First-principles data

Ag2B2Te3Se (#5) by PET-OMat-S (machine-learned potential) -> θD from elastic constants 225.5 K